r2SCAN+rVV10 gives YCuAlP (space group P4/nmm, no. 129) an energy of formation of -1.01 eV/atom.
r2SCAN+U gives NiSc3O6 (space group R-3, no. 148) an energy of formation of -3.18 eV/atom.
DFT (r2SCAN) predicts that Ru4C (space group R-3m, no. 166) has an energy of formation of 0.28 eV/atom.
DFT (r2SCAN) gives Pd2Au3 (space group P4/mmm, no. 123) an energy of formation of -0.07 eV/atom.
DFT (r2SCAN) gives CoPtBe2 (space group Fm-3m) an energy of formation of -0.56 eV/atom.
DFT (r2SCAN) gives AuGaHfO3 (space group R-3, no. 148) an energy of formation of -2.22 eV/atom.
DFT (r2SCAN) predicts that HfAlB4 (space group Pbam) has an energy of formation of -0.42 eV/atom.
DFT (r2SCAN) predicts that Cu2NbO3 (space group Pca2_1, no. 29) has an energy of formation of -1.78 eV/atom.
hybrid DFT (HSE06) gives TiVO4 (space group Cm) an energy of formation of -2.88 eV/atom.
DFT (r2SCAN) gives LaF (space group P-3, no. 147) an energy of formation of -2.95 eV/atom.
r2SCAN+U predicts that ZnNi2ZrO5 (space group P3, no. 143) has an energy of formation of -2.12 eV/atom.
DFT (r2SCAN) gives YRh(BO3)2 (space group R-3, no. 148) an energy of formation of -2.54 eV/atom.
DFT (r2SCAN) gives Ga3Al2N5 (space group P3m1) an energy of formation of -1.04 eV/atom.
r2SCAN+rVV10 gives SnNb2O7 (space group Pnma, no. 62) an energy of formation of -2.62 eV/atom.
r2SCAN+rVV10 gives AgGa4P3Se2 (space group P1, no. 1) an energy of formation of -0.49 eV/atom.
DFT (r2SCAN) gives Al2NbO5 (space group Pnnm) an energy of formation of -3.04 eV/atom.